Computed values

formula; case; functional; remark; reaction barrier referenced to the separately adsorbed reactants [eV]
reaction RuCp2* + H* → Ru(Cp)* + CpH* on Al/Ru-terminated RuAl(110); -; rev-vdW-DF2; "this method missed its lab check; the path may rise further; a lower path, on which other bonds change too, may exist; only an estimate, as no saddle converged"; 1.07
the reaction Mo(CH2CHCH2)Cp(CO)2* + H* → Mo(CH2CHCH2)(CO)2* + CpH* on Mo(321) precovered with 10.8 H per nm²; 1.67 nm² cell; rev-vdW-DF2; "this method missed its lab check on clean surfaces' barriers; an adsorbate's ring lies on the surface, and has nearly left its metal; the barrier may be too high, as the path starts above the reactants' lowest state; a lower path, on which other bonds change too, may exist; the barrier may be too low, as DFT didn't follow the whole path; DFT didn't follow the whole path"; 1.89
reaction Cu(C2H5)* + H* → Cu* + C2H6* on Al/Cu-terminated θ-CuAl2(101); -; RPBE//rev-vdW-DF2; -; 1.00
surface reaction W(CH3)6(ads) + O(ads) → W(CH2)(CH3)5(ads) + OH(ads) on W(110); -; optB88-vdW//rev-vdW-DF2; the same calculation in rev-vdW-DF2 missed its lab check; 1.21
reaction CuH* + H* → Cu* + H2* on Al/Cu-terminated η2-CuAl(001) (axes b < c < a); -; r2SCAN+rVV10//rev-vdW-DF2; "the same calculation in rev-vdW-DF2 missed its lab check; the saddle is only one stage's, and another may be higher; a lower minimum lies just before the saddle; DFT didn't follow the whole path; the top lies below the separated reactants or products"; 0.82
reaction Ru(Me-amd)2(CO)2* + O* → Ru(Me-amd)2(CO)* + CO2* on Ru(0001) precovered with 5.0 O per nm²; 1.59 nm² cell, Me-amd: N,N'-dimethylacetamidinate; RPBE//rev-vdW-DF2; "the barrier may be far too high, as the path may not begin at the reactant's lowest pose; a lower path, on which other bonds change too, may exist; the barrier may be too low, as DFT didn't follow the whole path; DFT didn't follow the whole path"; 2.06
Me-amd* + CH3OH* → HMe-amd* + CH3O* on the Co(0001) surface; HMe-amd: N,N'-dimethylacetamidine, Me-amd: N,N'-dimethylacetamidinate; rev-vdW-DF2; this method missed its lab check; 0.16
reaction Ti(CH3)2Cp2* + H* → Ti(CH3)Cp2* + CH4* on Si-terminated TiSi(210) (axes b < c < a); -; r2SCAN+rVV10//rev-vdW-DF2; the same calculation in rev-vdW-DF2 missed its lab check; 1.03